Calculated properties

r2SCAN+rVV10 gives SnTl2As2O6 (P-3m1) a cell volume per atom of 16.6 A^3/atom. r2SCAN gives Al4FeRe (Cmmm) a maximum magnetic moment on an individual atom of 1.47 μB, a magnetization of 0.00 T, an absolute spin polarisation at the Fermi level of 0.0 % and an energy of the lowest non-ferromagnetic order relative to the ferromagnetic state of -23.5 meV per magnetic atom.